Calculated properties

At the r2SCAN level, a sheet of PtSSe (remark: doubtful) shows an ionisation energy of 6.65 eV.
At the PBE level, a sheet of GeSb2SeTe3 (strained +1% along both in-plane axes) (remark: doubtful) shows an ionisation energy of 4.54 eV.
According to LDA, a sheet of Sn2ZrS3Se3 (remark: doubtful) has an ionisation energy of 6.42 eV.
According to PBE, a sheet of CuCl2 (strained +1% along both in-plane axes) has an ionisation energy of 6.64 eV.
According to PBE, a sheet of Sc2SSeTe (remark: doubtful) has an ionisation energy of 5.58 eV.
According to PBEsol, a sheet of ScTeCl has an ionisation energy of 6.98 eV.
At the HSE06@PBE level, a sheet of Bi2PbSe4 (uniaxially strained in-plane by +3%, normal to a shortest lattice vector) shows an ionisation energy of 6.27 eV.
At the r2SCAN level, a sheet of Bi3SbTe6 shows an ionisation energy of 5.42 eV.
At the PBE level, a sheet of Mo2SeS3 (+1.6% biaxial strain in its plane) shows an ionisation energy of 5.66 eV.
According to PBEsol, a sheet of ScBCO (remark: doubtful) has an ionisation energy of 4.69 eV.
According to PBE, a sheet of CdInAlTe4 has an ionisation energy of 4.50 eV.
At the LAK level, a sheet of InSbSeTe2 shows an ionisation energy of 5.04 eV.